DFT results

When Sc2AsSb (R-3m) (-0.75% biaxial strain in the (10-10) plane) is calculated with HSE06, the density of states N(E) averaged over approximately EF ± 0.2 eV is 0.117 states/eV per atom.
When rutile VO2 (P42/mnm) is calculated with LDA, the density of states N(E) averaged over approximately EF ± 0.2 eV is 0.568 states/eV per atom, the near-EF spin polarization is 73.22 % and the maximum local spin moment is 0.948 μ_B.
We ran r2SCAN+SOC on Ba2AgPd3Zn4 (C222, #21) and found that its density of states N(E) averaged over approximately EF ± 0.2 eV is 0.474 states/eV per atom.
We ran PBEsol on AlB2-type vanadium diboride (P6/mmm, #191) (biaxially strained by -0.8% in the (0001) plane) and found that its density of states N(E) averaged over approximately EF ± 0.2 eV is 0.395 states/eV per atom, its mean Fermi velocity ⟨vF⟩ is 5.025 10⁵ m/s, its energy relative to the unstrained structure is 2.320 meV atom⁻¹ and its average in-plane stress (σxx + σyy)/2 (tensile > 0) is -6.306 GPa.
We ran r2SCAN on Ti4InPbN2 (P-6m2, #187) (biaxially strained by -3.6% in the (0001) plane) and found that its density of states N(E) averaged over approximately EF ± 0.2 eV is 0.523 states/eV per atom, its energy relative to the unstrained structure is 19.01 meV atom⁻¹ and its average in-plane stress (σxx + σyy)/2 (tensile > 0) is -6.593 GPa.
When La3CdO (Pm-3m, #221) (at the lattice parameters of La3ZnO) is calculated with r2SCAN, the density of states N(E) averaged over approximately EF ± 0.2 eV is 0.649 states/eV per atom.
We ran r2SCAN on Hf2GaN (R-3m, #166) (-1% strain applied along the [11-20] axis) and found that its density of states N(E) averaged over approximately EF ± 0.2 eV is 0.338 states/eV per atom, its mean Fermi velocity ⟨vF⟩ is 5.621 10⁵ m/s, its energy relative to the unstrained structure is 1.265 meV atom⁻¹ and its applied uniaxial stress (σ > 0 for tension) is -2.524 GPa.
When Co3Cu2 (R-3m, #166) is calculated with HISS, the density of states N(E) averaged over approximately EF ± 0.2 eV is 0.218 states/eV per atom, the near-EF spin polarization is -7.94 % and the maximum local spin moment is 2.191 μ_B.